Computed values

With r2SCAN+rVV10, we obtain for AgZnF7 (space group Imma) a magnetic moment per atom of 0.00 Bohr magnetons per atom.
With r2SCAN+rVV10, we obtain for Sr4GeTe2 (space group I-42d) a magnetic moment per atom of 0.00 Bohr magnetons per atom.